First-principles data

* La1 Ni1 Rh2 [R3̄m]: r2SCAN nearest neighbours (Ni–Rh) 2.51 Å, nearest neighbours (La–Rh) 3.05 Å, nearest neighbours (La–Ni) 3.08 Å
* C₄H₄N₆O₇ [P1̄]: HSE06 computed least direct gap 4.02 eV, computed band gap with spin-orbit coupling 4.02 eV
* Rb3AgCr2O8 [P-3m1]: HSE06 computed least direct gap 3.94 eV, computed band gap with spin-orbit coupling 3.84 eV
* Ge1 I4 Sr4 [C2/m]: r²SCAN+rVV10 electron density of states mass 0.60 m_e, effective density of conduction states at 300 K 1.2e+19 per cm³, distance to the next conduction band 0.69 eV, hole mass 0.95 m_e, hole density of states mass 2.5 m_e, effective density of valence states at 300 K 1e+20 per cm³
* Mn2Si [I4/mmm]: r2SCAN (remark: With all its spins parallel, the crystal lies 122 meV per spin above this order in r2SCAN, which is far less than in the model. So its spins don't follow the model, and none of these values can be relied on) mean spins with what they induce (Mn) 2.66 μB
* Hf1 La2 O6 Sr1 [R3]: r²SCAN shifted to the HSE06 gap refractive index at long wavelengths 1.96, electronic permittivity 3.84, refractive index at 589 nm 2.00, birefringence at long wavelengths 0.041, birefringence at 589 nm 0.043, Abbe number 40
* GeO [Imm2]: r²SCAN+rVV10 energy above hull 265 meV/atom, cohesive energy 4.62 eV/atom, density 3.71 g/cm³
* Cd1 Cl6 Cr1 K2 [P2₁/c]: r²SCAN+U+rVV10 magnetic moment 0.40 μB per atom
* Ag3 Cs1 La2 S5 [Cmcm]: r²SCAN with spin–orbit coupling r2SCAN gap with the coupling 2.11 eV
* TlPa2S5 [I4/mcm]: r²SCAN+rVV10 formation energy -1.62 eV per atom
* Na2PbInCl5 [Cmc21]: r²SCAN+rVV10 energy above hull 93 meV/atom, cohesive energy 3.19 eV/atom, density 3.53 g/cm³, formation energy with spin-orbit coupling -1.538 eV/atom
* Ca5 Ge3 [I4/mcm]: r2SCAN resistivity times mean free path along worst axis 200 ×10⁻¹⁶ Ω m²